Calculated properties

When Co at the Σ3 (112)[1-10] symmetric tilt grain boundary in fcc Rh (substituting for Rh, 1.41 solute atoms per nm²) is calculated with DFT-LDA, the magnetic moment of the Co solute is 1.39 μB.